A15 Ti3Ir, titanium-site scandium, 1 of 24 replaced by DFT-PBEsol => energy of substitution 0.70 eV
Mg3Zn5S8 (space group P3m1), N substituting for S (site 5 of 8), 1 in 24 by DFT (LDA) (remark: doubtful: it includes the strain energy of another functional's geometry) => energy of substitution 2.56 eV
Mg4La2RhAg (space group No. 38), lanthanum-site potassium (13-fold site), 1 of 8 replaced by PET-OMat-S (machine-learned potential) => energy of substitution 1.27 eV
Zr5CoSb3 (space group No. 193), cobalt-site copper, 1 of 4 replaced by DFT-HSE06 => energy of substitution -0.66 eV
La3MnGaSe7 (space group No. 173), selenium-site tellurium (site 2 of 3), 1 of 28 replaced by DFT-r2SCAN (remark: not the ground state) => energy of substitution 0.85 eV
YNpSb2 (space group No. 123), neptunium-site niobium, 1 of 8 replaced by MACE-MPA-0 (machine-learned potential) => energy of substitution 0.97 eV
CaF2-type NiSi2, nickel-site rhenium, 1 of 8 replaced by DFT-HSE06 => energy of substitution 0.97 eV
CoPtSe4, Al substituting for Co in a sheet, 1 in 6 by DFT-PBEsol => energy of substitution -1.23 eV